Simulation summary

Calculations on α-GeSe in Pnma (-2% biaxial strain in the (100) plane) with rVV10 yield an energy relative to the unstrained cell of 5.945 meV/atom and a mean in-plane stress, positive in tension of -2.010 GPa.

Calculations on Ir3Ta in Pm-3m (cell parameters taken from FeIr3) with r2SCAN+rVV10 yield an elastic constant C44 of 361.1 GPa, a Poisson's ratio (Hill average) of 0.253, a longitudinal speed of sound in a polycrystal of 6.197 km/s, a transverse speed of sound in a polycrystal of 3.563 km/s and an elastic Debye temperature of 492.3 K.

Calculations on 2H-tungsten diselenide (-0.8% uniaxial deformation along [1-100]) with PBE+D3(BJ) yield a mean transverse strain of 0.134 %.

Calculations on Fe3CoB4 in Pm (ε_biax = -3.6% in the (010) plane) with revTPSS yield a net magnetic moment of 0.40 μB per atom.